At the PET-OMat-S+D3(BJ) (machine-learned potential) level, PtGe3S4Se2Te2 (P1) (remark: without LO-TO splitting) shows a maximum zone-center phonon frequency (no LO-TO splitting) of 313 cm^-1.
At the r2SCAN meta-GGA level, LuNbO$_4$ (No. 50) (remark: without LO-TO splitting) shows a maximum zone-center phonon frequency (no LO-TO splitting) of 786 cm^-1.
According to optPBE-vdW, SiSbSe$_3$ (No. 148) has an E$_{form}$ of -0.34 eV per atom.
According to PET-MAD-S 1.6+D3(BJ) (machine-learned potential), InGa$_2$P$_3$ (No. 21) has a mean phonon thermal conductivity κ$_{ph}$ at a temperature of 300 K of 40.70 W m⁻¹ K⁻¹ and a mean κ$_{lat}$ of the monoisotopic crystal at T = 300 K of 41.99 W m⁻¹ K⁻¹.
At the rev-vdW-DF2 level, HfZr$_2$S$_5$Se (No. 156) shows a calculated bandgap of 0.32 eV.
At the GW (G₀W₀@r²SCAN) level, Ba$_2$Sb$_2$O$_7$ (No. 74) (on the lattice of Sr2Sb2O7) shows a calculated minimum direct band gap of 4.260 eV.
According to SevenNet-0+D3(BJ) (machine-learned potential), MgCd$_2$Zn$_2$O$_5$ (No. 160) (-2% biaxial strain in the (10-10) plane) has a strain energy E$_s$ of 5.031 meV atom⁻¹ and an avg. in-plane stress (+ = tension) of -2.894 GPa.
At the r2SCAN meta-GGA level, NbV$_3$Ni$_2$ (No. 42) (remark: without LO-TO splitting) shows a maximum zone-center phonon frequency (no LO-TO splitting) of 386 cm^-1.
At the r2SCAN meta-GGA level, BaPt$_2$Al$_2$ (No. 139) (on the lattice of BaPt2Zn2) shows a D(E) averaged from about 0.2 eV below to about 0.2 eV above E$_F$ of 0.509 states/eV per atom, an unscreened plasma energy averaged over polarisation directions of 5.276 eV, an in-plane Drude plasma frequency of 5.842 eV, a free-carrier plasma energy in the c direction of 3.904 eV, a direction-averaged resistivity scaling figure of merit (ρ$_{0λ}$) of 12.47 10⁻¹⁶ Ω m² and a basal-plane resistivity scaling figure of merit (ρ$_{0λ}$) of 10.15 10⁻¹⁶ Ω m².
At the DFT-LDA level, Cs$_2$LiIrCl$_6$ (No. 225) shows a hole conductivity effective mass (directional harmonic mean) of 2.287 m_0.
At the DFT (PBEsol) level, LaAl$_2$LuO$_6$ (No. 156) shows an atomic volume of 12.3 Å³ per atom.
At the PET-OMAD-S (machine-learned potential) level, GaAl$_3$Sb$_3$As (No. 6) (remark: without LO-TO splitting) shows a maximum zone-center phonon frequency (no LO-TO splitting) of 344 cm^-1.